First-principles data

formula, space group, case, method, remark, surface energy [J/m²]
YMgCu4(311) surface, "F-43m, no. 216", -, DFT-r2SCAN, -, 1.4
La(CN)3(100) surface, "Fm-3m, no. 225", -, r2SCAN+rVV10, -, 0.3
Mg2ZnI6(10-11) surface, "P-31m, no. 162", -, r2SCAN+rVV10, -, 0.2
Ba2PtTiO6(110) surface, "Fm-3m, no. 225", -, DFT-r2SCAN, -, 1.4
KAuS, Cmcm, (010) surface, r2SCAN+rVV10, -, 0.4
nickeline (NiAs), "P63/mmc, no. 194", "(10-10) face, no spin", DFT-PBE, -, 0.8
CsCl-type ThBi(221) surface, -, -, DFT-r2SCAN, -, 0.8
fluorite PaO2(111) surface, -, -, DFT-PBE, -, 0.9
InOF(110) surface, "Fddd, no. 70", -, DFT-r2SCAN, -, 0.9
ScZr3, I4/mmm, (100) surface, DFT-PBE, -, 1.3
CsPd3Bi2(001) surface, "I4mm, no. 107", -, r2SCAN+rVV10, -, 0.3
Cr3Si-type Mo3Be(221) surface, -, -, DFT-r2SCAN, -, 3.0
NaAc4AsTe4(0001) surface, "R-3m, no. 166", another cut, DFT-r2SCAN, -, 0.5
Pb2BiTe4, R-3m, (10-17) surface, DFT-r2SCAN, -, 0.2
Dy2NiSi2, Immm, (011) surface, DFT-r2SCAN, -, 1.2
CaPtCd(101) surface, "Pnma, no. 62", -, DFT-r2SCAN, -, 0.9
LaIrAs(101) surface, "I41md, no. 109", -, r2SCAN+rVV10, -, 1.4
CsPaO3(210) surface, "Pm-3m, no. 221", -, DFT-r2SCAN, -, 0.9
LiTl2BO3(0001) surface, "R3, no. 146", -, r2SCAN+rVV10, -, 0.1
SrPt2Sb2, P4/nmm, (101) surface, DFT-r2SCAN, -, 0.7
Heusler YPd2Pb(110) surface, "Fm-3m, no. 225", -, r2SCAN+rVV10, -, 1.2
PdPtCu(013) surface, "P2/m, no. 10", -, DFT-r2SCAN, -, 1.7
CaCuP(0001) surface, "P63/mmc, no. 194", -, r2SCAN+rVV10, -, 1.4
WOSe2(201) surface, "Cmme, no. 67", -, r2SCAN+rVV10, perhaps lowered by a distortion, 0.4